Computed values

Formula & Symmetry & System & Theory & Remark & Result \\
\hline
a-InGaZnO (In:Ga:Zn = 10:1:1) with one O atom replaced by Cl & - & site: O, original neighbors: In 2.08 Å, Zn 2.09 Å, In 2.11 Å, In 2.52 Å & r²SCAN & a learned potential made the glass; not checked against measurements; one site in one model; may include the glass's own relaxation; in a larger cell the conduction band may take its electrons; includes a lasting rearrangement of the glass & E$_{c}$ − ε(-1/+1) -1.66 eV \\
wurtzite InN & - & Mo$_\text{i}$, Mo chemical potential of -1.07 eV relative to its elemental reference & r2SCAN with HSE06 band edges & an unsure finite-size correction; a lower state may be missing; not checked against measurements & defect formation energy at the valence band maximum (q = +5) 0.63 eV; formation energy ΔE$_{f}$ with the Fermi level at the center of the bandgap 2.33 eV \\
reaction Ta((CH3)3CNH)N* → Ta((CH3)3CN)N* + H* on N-terminated ε-TaN(10-11) & - & - & harmonic transition-state theory on rev-vdW-DF2 & this method missed its lab check on barriers; the barrier may be too low, as DFT didn't follow the whole path & log10 k$_{f}$(200 °C) in s⁻¹ 5.1; log10 k$_{f}$(300 °C) in s⁻¹ 6.6; log10 k$_{f}$(400 °C) in s⁻¹ 7.8; log₁₀(k_−1/s⁻¹), reverse step, per site with θ = 1 for each reacting adsorbate, T = 300 °C -1.4 \\
monoclinic HfO$_{2}$ & P2$_{1}$/c, monoclinic & (C$_\text{O}$–v$_\text{O}$) defect complex, most stable configuration on the diffusion path & HSE & not checked against measurements & lowest eigenvalue of the elastic dipole tensor in charge state 0 (positive for lattice expansion) 3.0 eV; second-largest principal component of the elastic dipole tensor for charge state 0 (positive if the defect expands the lattice) 4.5 eV; P$_{1}$ in the 0 charge state (elastic dipole principal values ordered P$_{1}$ ≥ P$_{2}$ ≥ P$_{3}$, positive for dilatation of the crystal) 8.2 eV \\
neutral B atom interacting with a neutral Ga atom in vacuum & - & lowest-lying state found, central collision (b = 0), energy in the centre-of-mass frame & scalar-relativistic LDA & not checked against measurements & turning-point distance for a collision energy of 1000 eV 0.3317 angstrom; turning-point distance for a collision energy of 3000 eV 0.2028 angstrom \\
reaction of HF$_{2}$⁻(aq) with the silicon nitride model cage Si$_{4}$(NH)$_{6}$ that breaks the Si–N bond of SiH-NH at one corner (remaining corners terminated with H) & - & with 3 extra explicit water molecules and 1 M etchant, via an associative route other than the lowest route identified & LC-ωPBE-D3(BJ)/SMD//B3LYP-D4 & this method missed its lab check; ωB97M-V's Si-N barriers are far below those from measured etch rates & Gibbs free energy barrier at 25 °C (largest rise from the reactants or any preceding minimum) 46.6 kJ/mol \\
Cl incorporated on an interfacial Al lattice site in a commensurate Al$_{3}$Sc(111)/Ru(0001) heterostructure & - & A = 0.87 nm² per solute, coincidence lattice of 3:13 surface meshes, azimuthal rotation 16.1°, Ru strained by 2.7% and 2.7% & RPBE & not checked against measurements; an idealized interface, with no sites tried inside the Ru; the two sides sheared, so it depends on the coverage & E$_{seg}$ at the most stable segregation site, relative to a substitutional site in bulk Al$_{3}$Sc (negative if bound) -0.79 eV \\
carbon incorporated at one Si lattice site 1.9 Å beneath the NbSi$_{2}$(10$\bar{1}$2) surface (Si-terminated) & - & carbon relaxes away from the ideal site & RPBE on rescaled rev-vdW-DF2 geometries & the same calculation in rev-vdW-DF2 missed its lab check on pure metals & reaction energy for C substitution on the Si site, consuming CH$_{4}$(g) and producing 2 H$_{2}$(g) and Si(s) 3.52 eV; impurity segregation energy, E(this site) − E(same site type 4.1 Å deep) -1.11 eV \\
InGaZnO$_{4}$ (amorphous) & - & O atom (bonded to 1 In and 3 Zn; 3.55 Å from the defect) at an O vacancy (charge 0; the missing O was bonded to 1 In, 1 Ga and 1 Zn; nearest metals In at 1.6 Å, Ga at 1.7 Å, Zn at 2.2 Å, Zn at 3.0 Å and Ga at 3.6 Å) & r²SCAN & not checked against measurements; a learned potential made the glass; with the core hole its sign may differ & initial-state O 1s binding energy relative to the average for oxygen in the defect-free film -0.36 eV; O 1s binding energy shift without final-state effects, relative to the same atom in the absence of the defect 0.11 eV \\
amorphous InGaZnO_x (In/Ga/Zn molar ratio 1/1/4) & - & In atom (neighbours O at 2.15, 2.16, 2.18, 2.23, 2.24 and 2.38 Å; nearest metal Ga at 3.04 Å; 5.19 Å from the defect) at an O vacancy (charge +1; the missing O was bonded to 1 In, 1 Ga and 1 Zn; nearest metals In at 1.9 Å, Zn at 2.2 Å, Ga at 2.8 Å, Zn at 3.1 Å and Zn at 3.3 Å) & HSE06 on r2SCAN geometries & not checked against measurements; a learned potential made the glass; it may ionize in a larger cell; this method's Ga and In couplings were 30 to 70% too small in two measured radicals; the isotropic part lacks core polarization; this form is never the stable one in HSE06 & ¹¹⁵In hyperfine tensor average (A$_{xx}$ + A$_{yy}$ + A$_{zz}$)/3 137 MHz; weakest principal hyperfine coupling to the indium-115 nucleus 135 MHz; principal ¹¹⁵In hyperfine coupling constant of intermediate magnitude 135 MHz; largest-magnitude eigenvalue of the In-115 hyperfine matrix 139 MHz \\
gaseous MgHCl & - & name: chlorohydridomagnesium & CCSD(T)//ωB97X-D3(BJ) & not checked against measurements & vertical ionisation energy (VIE) 10.89 eV; AIE 10.38 eV; adiabatic electron affinity E$_{ea}$ 0.52 eV; anion VDE 1.16 eV \\
W ad-cluster of 4 atoms on a freestanding MoS$_{2}$ sheet one layer thick, lacking one in 16 of its top S atoms & - & no chemical reaction with the support & HSE06+D3(BJ)//r2SCAN+rVV10 & the same calculation in r2SCAN+rVV10 missed its lab check; rests on an intact structure that is metastable against reacting with the surface; the flat form isn't level & energy of the heaped or upright form less the flat-lying form -0.72 eV \\
clean Si(001)-2×1, strained by −3.0% in its plane, with its top layer of Sb & - & reaction 2 Sb (top layer) → Sb2(g) + a dimer vacancy (desorption of a group V dimer) at the two atoms of one dimer (bare Sb and bare Sb), slab model with a 2.22 nm² lateral cell & transition-state theory on HSE06-D3(BJ)//r2SCAN+rVV10 & not checked against measurements; for the first to leave a perfect terrace; the products lie above the transition state & log10 of the rate constant in s⁻¹ at 400 °C -10.6; log10 of the rate constant in s⁻¹ at 600 °C -4.7; log10 of the rate constant in s⁻¹ at 800 °C -1.0; log10 of the rate constant in s⁻¹ at 1000 °C 1.5 \\
amorphous InGaZnO_x (In/Ga/Zn molar ratio 1/3/2) & - & Ga atom (bonded to 4 O; 2.43 Å from the defect) at an O vacancy holding one H (charge -1; as H on metal; the missing O was bonded to 3 Ga; nearest metals Ga at 1.4 Å, In at 2.1 Å, Zn at 2.4 Å, Ga at 3.3 Å and Ga at 3.4 Å) & r²SCAN & such values missed their lab check; a learned potential made the glass; metals trap two of the electrons, and in HSE06 such forms are almost never as stable as charge +1; the sign means little, as η is near 1 & C_Q (e²qQ/h) of ⁷¹Ga 20.9 MHz; electric field gradient asymmetry parameter 0.93 \\
polar orthorhombic (Pca21) ZrO$_{2}$ with Al on 9.38% of the cation sites and V on 9.38% of the cation sites & - & zero stress, single Zr$_{26}$Al$_{3}$V$_{3}$O$_{64}$ SQS, single domain, axis 1 ∥ long axis, axis 3 ∥ P (fluorite reference) & r²SCAN & not checked against measurements; the polar phase is strongly distorted; uncertain, as one strain is very soft; functionals disagree widely & d33 -10.0 pm/V \\
hydrogen-passivated Si(100)-2×1 surface with a single H on every dimer atom & - & C atom (in C4F5; bonded to 2 F and C; 3.4 Å above the adsorbate-free surface's top heavy atom) of reacted hexafluorobutadiene (split into C4F5 (on Si) and F (on Si)), surface coverage 0.85 nm⁻² & PBEsol ΔSCF on r2SCAN+rVV10 geometries & its lab check passed, but had no case like this; other products may be lower; less sure, as electrons probably drifted into a level that the hole pulls down & C 1s XPS peak position on a binding-energy scale zeroed at the adsorbate-free surface's vacuum level and calibrated with one measured line 293.65 eV \\